Computed values

amorphous InGaZnO4 of low density (5.53 g/cm³), 9 non-hydroxyl O atoms (those within 4 Å of the defect) at interstitial H (charge -1; as a hydroxyl; nearest metals Zn at 2.3 Å, Zn at 2.4 Å, Ga at 3.0 Å, In at 3.0 Å and Zn at 3.0 Å) / r2SCAN (remark: not checked against measurements; a learned potential made the glass; metals trap two of the electrons, and in HSE06 such forms are almost never as stable as charge +1; includes a lasting rearrangement of the glass; without the cell's charged background, about 0.2 eV higher per unit of positive charge) / average defect-induced change in the initial-state O 1s binding energy of the same atoms: -0.29 eV